{"formula": "calcite CaCO3", "sg": "R-3c", "case": "+2.25% shear strain between [1-100] and [0001]", "xc": "HSE06@PBE", "calculated Eg [eV]": 7.22}
{"formula": "Li2GaAlO4", "sg": "C2/m", "case": "-1.5% biaxial strain in the (010) plane", "xc": "GGA-PBEsol", "remark": "doubtful", "harmonic average of the effective mass of holes over crystal directions [m_0]": 1.628}
{"formula": "AlGaInN3", "sg": "Imm2", "xc": "GGA-PBE", "aggregate compressional wave velocity VP [km/s]": 7.001, "shear sound speed (polycrystalline) [km/s]": 3.910, "Debye temperature derived from elastic moduli [K]": 554.3}
{"formula": "InTeI", "case": "free-standing 2D crystal, +3% uniaxial strain along the shortest lattice vector, other dimensions fixed", "xc": "HSE06@PBE", "ionization potential (IP) [eV]": 6.79}
{"formula": "Mo2Hf2CN", "sg": "Cmmm", "xc": "GGA-PBE", "density of states within about 0.2 eV of the Fermi energy [states/eV per atom]": 0.599}
{"formula": "MnPdPt3Ni3", "sg": "P4mm", "xc": "SevenNet-l3i5 (machine-learned potential)", "Voigt–Reuss–Hill shear modulus [GPa]": 25.00, "Young's modulus (Voigt–Reuss–Hill average) [GPa]": 70.71, "elastic tensor component C11 [GPa]": 229.6, "elastic tensor component C12 [GPa]": 129.0, "elastic tensor component C13 [GPa]": 113.3, "elastic tensor component C33 [GPa]": 134.1}
{"formula": "Zr2NbO6", "sg": "P-3m1", "case": "+0.5% isotropic strain within the (11-20) plane", "xc": "PET-OMat-S (machine-learned potential)", "atomic volume [Å3/atom]": 11.1}
{"formula": "HfZrTi2Nb2N6", "sg": "P3m1", "case": "-2.4% biaxial strain in the (0001) plane", "xc": "GGA-PBEsol", "density of states within about 0.4 eV of the Fermi energy [states/eV per atom]": 0.368, "average in-plane stress (tensile positive) [GPa]": -12.40}
{"formula": "Mn2Sb2Sn4O13", "sg": "Imm2", "xc": "PBE+U", "largest local spin magnetic moment μ_spin [μB]": 3.280}
{"formula": "MnTe", "case": "free-standing 2D crystal", "xc": "LDA (VWN)", "density of states within about 0.2 eV of the Fermi energy [states/eV per atom]": 0.714, "spin polarization ratio near the Fermi energy [%]": 55.90, "largest local spin magnetic moment μ_spin [μB]": 1.523}
{"formula": "PbMg2", "sg": "P-3m1", "xc": "r²SCAN", "remark": "doubtful", "average band velocity magnitude at EF [10⁵ m/s]": 10.38}
{"formula": "ordered Hf0.25Zr0.75O2", "sg": "P-4m2", "xc": "GGA-PBE", "conduction-band effective mass [m_0]": 0.88}
{"formula": "La2PtIn5Ga5", "sg": "I-4m2", "xc": "r²SCAN", "density of states within about 0.4 eV of the Fermi energy [states/eV per atom]": 0.283}
{"formula": "ScCu3Ga2O6", "sg": "C2/m", "xc": "GGA-PBEsol", "atomic volume [Å3/atom]": 11.4}
{"formula": "Sc2InAlO6", "sg": "R3", "xc": "LAK", "atomic volume [Å3/atom]": 11.3}
{"formula": "zinc-blende Sn0.5Ge0.5", "xc": "GGA-PBEsol", "atomic volume [Å3/atom]": 28.6}